A surface C atom (bonded to 3 H, and to C of the adsorbate; 0.5 Å above the adsorbate-free surface's top heavy atom) beside reacted CO (turned into C2H3O (with CH3 from the slab, on Si)) on CH3-capped (101) facet of SiO2 in the α-cristobalite phase with 4.9 Si–CH3 bonds per nm² (adsorbate coverage of 0.61 per nm²) was studied in r2SCAN ΔSCF on r2SCAN+rVV10 geometries (remark: its lab check passed, but had no case like this; other products may be lower), where its BE(C 1s) relative to E_vac of the surface prior to adsorption (single-line experimental calibration) equals 289.91 eV.